Calculations on AgAl (R-3m) with HSE06 yield a density of states within about 0.4 eV of the Fermi energy of 0.231 states/eV per atom.

With r2SCAN, we obtain for neutral antisite rhodium on the nickel sublattice in Ir2RhCo4Ni (P4/mmm) (32-atom cell) a density of states within about 0.4 eV of the Fermi energy of 0.963 states/eV per atom, a spin polarisation of the electronic states near the Fermi level of -41.75 %, a net spin magnetic moment per cell of 46.41 Bohr magnetons and a maximum site-projected spin moment of 2.170 Bohr magnetons.

Calculations on Sc2Co7NiAl2 (P21) (middle pair) with r2SCAN yield a density of states within about 0.4 eV of the Fermi energy of 0.834 states/eV per atom, a spin polarisation of the electronic states near the Fermi level of -41.54 %, a net spin magnetic moment per cell of 20.98 Bohr magnetons, a maximum site-projected spin moment of 1.727 Bohr magnetons and an E_int of the pair (< 0 for attraction) of 0.044 eV.

With r2SCAN, we obtain for CrPd3Cu3 (P63/m) (remark: not the ground state) a density of states within about 0.4 eV of the Fermi energy of 0.692 states/eV per atom, a spin polarisation of the electronic states near the Fermi level of 44.76 %, an arithmetic mean of the Voigt and Reuss shear moduli of 46.55 GPa, a modulus of elasticity (Hill average) of 127.1 GPa, an elastic tensor component C11 of 236.4 GPa and an elastic tensor component C12 of 139.3 GPa.

With rev-vdW-DF2, we obtain for a neutral aluminum-site vacancy (next to 13 Cu and 1 Ru) in RuCu8Al3 (P3m1) (48-atom cell) a density of states within about 0.4 eV of the Fermi energy of 0.354 states/eV per atom.

Calculations on ordered CaIn0.5Ga0.5N (P4mm) with rev-vdW-DF2 yield a density of states within about 0.4 eV of the Fermi energy of 0.104 states/eV per atom.

Calculations on substitutional mercury on the indium site (next to 1 As and 5 Sb) in In7As3Sb4 (C2/m) (1 in 21) with r²SCAN+SOC yield a density of states within about 0.4 eV of the Fermi energy of 0.473 states/eV per atom.

Calculations on Rh substituting for Zr in ZrTiSe4 (P2/m) (1 in 4) with optB88-vdW yield a density of states within about 0.4 eV of the Fermi energy of 0.279 states/eV per atom.

Calculations on h-TiAl2 with r²SCAN+D3(BJ) yield a density of states within about 0.4 eV of the Fermi energy of 0.447 states/eV per atom.

With LDA, we obtain for substitutional antimony on the tungsten site in TaWSe4 (P-6m2) (1 in 4) a density of states within about 0.4 eV of the Fermi energy of 0.498 states/eV per atom.

Calculations on Ta6IrRh (Pm-3) with OFR2 yield a density of states within about 0.4 eV of the Fermi energy of 0.592 states/eV per atom.

Calculations on substitutional bismuth on the tellurium site in Cu2Te (C2/m) (1 in 8) with r²SCAN+D3(BJ) yield a density of states within about 0.4 eV of the Fermi energy of 0.251 states/eV per atom.

Calculations on substitutional ruthenium on the rhodium site in TaMn4Rh (F-43m) (1 in 4) with rMS-RPBEl (remark: doubtful: the average over energy may be far from the value at the Fermi level itself, and can even change the other way) yield a density of states within about 0.4 eV of the Fermi energy of 1.120 states/eV per atom.

With r2SCAN, we obtain for a neutral Se-on-As antisite in a sheet of MnAsSe4 (36-atom cell) a density of states within about 0.4 eV of the Fermi energy of 0.260 states/eV per atom, a spin polarisation of the electronic states near the Fermi level of 12.96 %, a net spin magnetic moment per cell of 15.02 Bohr magnetons and a maximum site-projected spin moment of 3.144 Bohr magnetons.

Calculations on ZnGa3Al12 (P4/mmm) with LDA (remark: doubtful) yield a density of states within about 0.4 eV of the Fermi energy of 0.419 states/eV per atom.

With TM, we obtain for substitutional lithium on the gallium site in Ba3Ga2Al3 (P63/mmc) (1 in 8) a density of states within about 0.4 eV of the Fermi energy of 0.504 states/eV per atom.

With HSE12s, we obtain for a neutral copper-site vacancy in CuIn4 (C2/m) (30-atom cell) a density of states within about 0.4 eV of the Fermi energy of 0.373 states/eV per atom.

Calculations on Te substituting for P (4-fold site) in LaRh2P2 (Fmmm) (1 in 12) with r²SCAN+SOC yield a density of states within about 0.4 eV of the Fermi energy of 0.425 states/eV per atom.

Calculations on BaSiGe (Amm2) with SOGGA yield a density of states within about 0.4 eV of the Fermi energy of 0.509 states/eV per atom and a mixing enthalpy with respect to P6/mmm BaSi2 and P6/mmm BaGe2 of 24.45 meV per atom.

With HSE06, we obtain for a neutral Ir-on-Y antisite in Y4Ir7Ge6 (Im-3m) (34-atom cell) a density of states within about 0.4 eV of the Fermi energy of 0.332 states/eV per atom.

Calculations on ScIBr (P21/m) with HSE06+D3(BJ) yield a density of states within about 0.4 eV of the Fermi energy of 0.495 states/eV per atom.

With HSE06+D3(BJ), we obtain for substitutional nitrogen on the oxygen site in Sr2CoO2Br2 (I4/mmm) (1 in 10) a density of states within about 0.4 eV of the Fermi energy of 0.006 states/eV per atom, a net spin magnetic moment per cell of 14 Bohr magnetons and a maximum site-projected spin moment of 2.609 Bohr magnetons.

With optB86b-vdW, we obtain for Ta3Cu2 (I4/mmm) a density of states within about 0.4 eV of the Fermi energy of 0.564 states/eV per atom.

Calculations on Y6GaAs2Se3 (C2/m) with r2SCAN yield a density of states within about 0.4 eV of the Fermi energy of 0.278 states/eV per atom.

Calculations on Rh3Ni (Pmmm) with r2SCAN yield a density of states within about 0.4 eV of the Fermi energy of 1.517 states/eV per atom.

With SCAN+rVV10, we obtain for substitutional cadmium on the indium site (site 1 of 3) in IrIn6 (P4/mmm) (1 in 24) a density of states within about 0.4 eV of the Fermi energy of 0.401 states/eV per atom.

Calculations on Cd substituting for Zn in Zr3IrRhAuZn3 (P3) (1 in 9) with HSE06 yield a density of states within about 0.4 eV of the Fermi energy of 0.490 states/eV per atom.

With SOGGA, we obtain for neutral interstitial argon in BaZnGa2Al (I-4m2) (25-atom cell) a density of states within about 0.4 eV of the Fermi energy of 0.287 states/eV per atom.

With LDA, we obtain for Sc4RhPd2Ga (R-3m) a density of states within about 0.4 eV of the Fermi energy of 0.653 states/eV per atom.

Calculations on a neutral C vacancy (next to 2 Ta and 4 Ti) in TaTi4C5 (I4/m) (30-atom cell) with PBEsol yield a density of states within about 0.4 eV of the Fermi energy of 0.224 states/eV per atom.

Calculations on N substituting for C (site 4 of 5) in Ta3NbC4 (R-3m) (4.17% N) with PBEsol yield a density of states within about 0.4 eV of the Fermi energy of 0.326 states/eV per atom.

Calculations on neutral antisite germanium on the rhodium sublattice (5-fold site) in Rh5Ge7 (I4mm) (36-atom cell) with PBEsol yield a density of states within about 0.4 eV of the Fermi energy of 0.356 states/eV per atom.